First-principles data

Compound; Symmetry; Functional; Remark; Result; experiment
TiVCu4Zn2; P4/mmm, tetragonal; r2SCAN; -; largest on-site spin moment (sphere-integrated) 1.61 Bohr magnetons; -
Pd8Sn2B; Immm, orthorhombic; r2SCAN; -; "ε2 at 0.5 eV excluding the intraband (Drude) term 71; ε2 at 0.75 eV excluding the intraband (Drude) term 50; ε2 at 1 eV excluding the intraband (Drude) term 30; ε2 at 1.25 eV excluding the intraband (Drude) term 21; ε2 at 1.5 eV excluding the intraband (Drude) term 18; ε2 at 2 eV excluding the intraband (Drude) term 14"; -
La5NbN6; C2/m; r2SCAN; -; formation energy -1.46 eV per atom; -
Rb2AgBrCl6; I4/mmm, tetragonal; r²SCAN+rVV10; -; "in-plane (ab) hole effective mass 0.12 m_0; mh* (∥ c) 0.62 m_0"; -
BaBiCoO4; P-1, triclinic; HSE06; -; "largest magnitude of the magnetisation integrated over one Co-centred atomic sphere 2.80 Bohr magnetons; largest magnitude of the magnetisation integrated over one O-centred atomic sphere 0.39 Bohr magnetons"; -
Y3Al3Si2; Cmcm; r2SCAN; -; "spectral position of the reflectivity minimum 720 nm; R_min at the reflectivity dip 49 %"; -
Zr6AgBi; Fmmm, orthorhombic; r2SCAN; -; mean ε2 over 800–2500 nm (interband only, no Drude term) 39; -
ZnInSn2; P4/mmm, tetragonal; r2SCAN; -; average volume per atom 24.1 Å3/atom; -
CaCo2Ga5; Immm; r2SCAN; metallic, and in good metals electrons carry most of the heat; "K/μ 2.10; longitudinal sound velocity vL 4.53 km s⁻¹; transverse sound velocity 2.45 km s⁻¹; Debye velocity 2.73 km s⁻¹; characteristic Debye temperature Θ 320 K; κL,min 0.81 W/m·K"; -
RbNaMg2Br6; C2/c; r²SCAN+rVV10; -; "n(Rb 4p) per atom summed over filled states 6.0; band center ε_4p − E_VBM of occupied Rb states -9.02 eV; n(Br 4p) per atom summed over filled states 5.8; band center ε_4p − E_VBM of occupied Br states -1.35 eV"; -
K2YGaCl6; R3; r²SCAN+rVV10; -; "n(K 3p) per atom summed over filled states 6.0; band center ε_3p − E_VBM of occupied K states -12.49 eV; n(Y 4d) per atom summed over filled states 1.6; n(Ga 4s) per atom summed over filled states 1.9; band center ε_4s − E_VBM of occupied Ga states -2.42 eV; n(Ga 4p) per atom summed over filled states 0.8"; -
Mo2MnGaN; P4/mmm; r2SCAN; -; average volume per atom 13.1 Å3/atom; -
BaAg2Si2; P4/nmm, tetragonal; r2SCAN; -; average volume per atom 21.9 Å3/atom; -
RbCaCdF6; Imma, orthorhombic; r2SCAN; -; "average Bader charge of Rb 0.93 e; average Bader charge of Ca 1.71 e; average Bader charge of Cd 1.64 e; average Bader charge of F -0.71 e"; -
SrIr2In8; Pbam, orthorhombic; r2SCAN; -; "mean Bader atomic volume of strontium 20.3 Å³; mean Bader atomic volume of iridium 23.7 Å³; mean Bader atomic volume of indium 22.9 Å³"; -
NaCaUBr6; P-31c, trigonal; r²SCAN+U shifted to the HSE06 gap; -; "static refractive index n(0) 1.79; ε_inf 3.22; real part of the complex refractive index at 589 nm 1.84; zero-frequency electronic birefringence Δn(0) 0.028; birefringence Δn at 589 nm 0.033; Abbe value 18"; -
SrSn5; Immm, orthorhombic; r2SCAN; -; "minimum Sn–Sn interatomic distance 2.94 Å; shortest Sr–Sn bond length 3.57 Å"; -
Ac3UO6Cl3; P63/m, hexagonal; r2SCAN; -; "average Bader charge of Ac 2.32 e; average Bader charge of U 2.91 e; average Bader charge of O -1.26 e; average Bader charge of Cl -0.78 e"; -
Li2BaPaF8; I-4, tetragonal; r2SCAN; -; Pa local moment 0.82 Bohr magnetons; -
Ca3Au5; P-62m, hexagonal; r2SCAN; -; "ε2 at 3 eV excluding the intraband (Drude) term 4.1; ε2 at 5 eV excluding the intraband (Drude) term 5.7"; -
LaMg4Zn2; P42/mnm, tetragonal; r2SCAN; elastically unstable; mass per unit volume 3.87 g/cm^3; -
CsCuGeF6; C2; r²SCAN + SOC; -; "spin splitting ΔEVB 0.00 meV; energy separation of the spin-split conduction bands 0.00 meV"; -
MgZr4Zn5; P4/mmm, tetragonal; r2SCAN; -; "bare conduction-electron plasma energy Ep 2.66 eV; minimum unscreened ħω_p over polarizations 1.79 eV; energy of the lowest plasmon mode 15.04 eV; solar absorptance of an opaque sample 43 %; fraction of daylight transmitted by a 10-nm-thick film 20 %; spectral width of the indefinite-permittivity range 0.00 eV"; -
Pt6CuAl; P4/mmm, tetragonal; r2SCAN; -; "D(EF) with spin-orbit interaction 0.98 per eV per atom; spin-orbit-corrected cohesive energy E_coh 5.19 eV per atom"; -
Ti5NbPd4; P4/mmm; r2SCAN; -; "shortest Ti–Pd bond length 2.71 Å; shortest Ti–Nb bond length 2.79 Å"; -
LaZrNi2; P4/mmm; r2SCAN; -; ρλ product along the least favorable axis 14.1 ×10⁻¹⁶ Ω m²; -
Zr3Sn; Pmmn, orthorhombic; r2SCAN; -; calculated band gap Eg 0.00 eV; Zr3Sn (A15, Pm-3n): band gap = 0 eV (a metal, no gap)
Y2MgAl; P4/mmm, tetragonal; r2SCAN; -; average volume per atom 25.2 Å3/atom; -
Ta2FeCoIr2Zn2; P-4m2, tetragonal; r2SCAN; -; largest on-site spin moment (sphere-integrated) 2.18 Bohr magnetons; -
Mg4PdIn3; P4/mmm, tetragonal; r2SCAN; -; "average Bader charge of Mg 1.49 e; average Bader charge of Pd -2.04 e; average Bader charge of In -1.31 e"; -
V2MoRu; Fm-3m, cubic; r2SCAN; -; "ε2 at 3 eV excluding the intraband (Drude) term 33; ε2 at 5 eV excluding the intraband (Drude) term 12"; -
NdAsO4; I41/a; r2SCAN; -; conduction-band effective mass 0.74 m_0; -